Calculated properties

[DFT-r2SCAN] P incorporated in place of trivalent Si (bonded to three Si) near the interface of the Si₂N₂O/Si(001) stack, distance from interface 2 into the Si: 1.0 Å (remark: one site in one model; not checked against measurements): passivation reaction energy (negative if exothermic) exchanging atoms with black P and Si (Fermi level at mid-gap of Si) = -1.20 eV